First-principles data

tetragonal Ba2In2O5 (P4/mmm)
functional: mBJ
hole effective mass (harmonic mean over directions): 0.909 mₑ

hexagonal V4SnO2Se (P-6m2)
functional: r2SCAN
computed electronic band gap: 0.0 eV